We ran r2SCAN meta-GGA on the 197Au Mössbauer effect in BaAuScSe2S (space group Cmcm) and found that its ΔE_Q(Au) is -0.45 mm/s, its V_zz(Au) is -4.14 ×10²¹ V/m² and its (V_xx − V_yy)/V_zz at the Au site is 0.41.
When the 193Ir Mössbauer effect in SrIrAs2 (space group Cmcm) is calculated with r2SCAN meta-GGA, the ΔE_Q(Ir) is -1.79 mm/s, the V_zz(Ir) is -11.1 ×10²¹ V/m² and the (V_xx − V_yy)/V_zz at the Ir site is 0.52.
When LaAuSb2 (space group P4/nmm) is calculated with HSE06 with spin–orbit coupling, the a-axis Seebeck coefficient α_a (undoped, T = 300 K) is -13 μV/K, the a-axis Seebeck coefficient α_a (undoped, T = 600 K) is -23 μV/K, the a-axis Seebeck coefficient α_a (undoped, T = 900 K) is -28 μV/K and the Seebeck coefficient along c at zero doping and T = 300 K is 16 μV/K.
When Ca on Bi's site in CaBi6V4O20 (space group P-1) (site 2i at 0.42 0.79 0.07, in the growth that favours it most) is calculated with r²SCAN with HSE06 band edges (remark: further charges may be stable), the energy of defect formation with the Fermi level at the gap centre is 0.32 eV.
When electrons in Hf3Ir5B2 (space group P4/mbm) is calculated with r²SCAN with spin–orbit coupling (remark: The undoped crystal's own electrons and holes change the coefficient by 10 μV/K or more up to 10²¹ per cm³ at 300 K, up to 10²¹ at 600 K and up to 10²¹ at 900 K, and the second set's often at heavier doping and lower temperature too. Those values hang on the overlap, and on giving electrons and holes the same relaxation time. r2SCAN can close a real gap. HSE06 gives these bands no gap), the S at carrier concentration 1e+20 cm⁻³ and T = 900 K is -4 μV/K.
When a tantalum substitutional on hafnium (TaHf) in Ba3HfF10 (space group Cmcm) (in the growth that favours it most) is calculated with r²SCAN with HSE06 band edges, the energy of defect formation with the Fermi level at the gap centre is -1.58 eV.
We ran r²SCAN with spin–orbit coupling on Sr3Mn2Cu2P4 (space group P-3m1) and found that its μ_orb of Mn (spins ∥ c) is 0.004 μB and its orbital magnetic moment of manganese with spins along the a axis is 0.007 μB.
We ran r²SCAN+rVV10 shifted to the HSE06 gap on HgNp(SO4)2 (space group P-3m1) and found that its α_dir(589 nm) is 4.9 per μm.